First-principles data

4H-silicon carbide, scandium–chlorine complex (Sc_Si–Cl_C), 4H polytype, charge +1, spin 1/2, on the quasi-cubic site of C and the quasi-cubic site of Si, about Cs symmetry, nucleus: Cl with 3 Si at 2.24 to 2.53 Å and 1 Sc at 2.49 Å, part of the defect, 2.53 Å from the atom with the most spin by PBEsol on HSE06 geometries (remark: the sign means little, as η is near 1) => quadrupole coupling eQVzz/h of ³⁵Cl 14.7 MHz